Simulation summary

Task: estimate the TM result for NbWS3Se (Pm) (remark: doubtful: it includes the strain energy of another functional's geometry).
Answer: ΔE_f -0.97 eV/atom

Q: What does AM05 give for Pt2Ni3 (Pm) (remark: doubtful: it includes the strain energy of another functional's geometry)?
A: The ΔE_f is -0.02 eV/atom.

Q: What does LDA give for GaAlIn2Se6 (P1) (remark: doubtful: it includes the strain energy of another functional's geometry)?
A: The ΔE_f is -0.57 eV/atom.

Q: What does r2SCAN+rVV10 give for Al3Ga4N7 (R3m) (remark: doubtful: it includes the strain energy of another functional's geometry)?
A: The ΔE_f is -1.15 eV/atom.

Task: estimate the PET-OMAD-S (machine-learned potential) result for RuMoGe2 (P2_1).
Answer: ΔE_f -0.25 eV/atom

Q: What does SOGGA give for Ir3Co3Ti2 (R-3m)?
A: The ΔE_f is -0.47 eV/atom.

Task: estimate the r2SCAN+D4+SOC result for CsZnInP2 (C2/m) (remark: doubtful: it includes the strain energy of another functional's geometry).
Answer: ΔE_f -0.45 eV/atom

Q: What does r2SCAN give for Ni2PtCo3Fe4 (P4mm)?
A: The ΔE_f is -0.15 eV/atom.

Task: estimate the PBEsol result for Ga4PAs2Sb (I-4).
Answer: ΔE_f -0.26 eV/atom

Q: What does PBEsol give for Bi2Sc3ZrLa4Sb2 (C2)?
A: The ΔE_f is -0.78 eV/atom.

Task: estimate the LDA result for V2Ga2O7 (C2/m) (remark: doubtful: it includes the strain energy of another functional's geometry).
Answer: ΔE_f -2.45 eV/atom

Q: What does r2SCAN give for MgCr5Se8 (F-43m)?
A: The ΔE_f is -0.90 eV/atom.

Task: estimate the PET-OMat-S (machine-learned potential) result for a sheet of Mo2SeTe3 (C2/m) (1 layer) (remark: doubtful: it includes the strain energy of another functional's geometry).
Answer: ΔE_f -0.37 eV/atom

Task: estimate the HSE06 result for TiMgO3 perovskite (Pnma).
Answer: ΔE_f -3.06 eV/atom
Experimentally, TiMgO3 (R-3) has a formation enthalpy of -1571.8 kJ/mol (298 K).

Task: estimate the PBEsol result for NaLi2MoO3F3 (R3).
Answer: ΔE_f -2.52 eV/atom

Q: What does PET-OMat-S (machine-learned potential) give for Fe4Co8SiGe3 (Pm-3m)?
A: The ΔE_f is -0.15 eV/atom.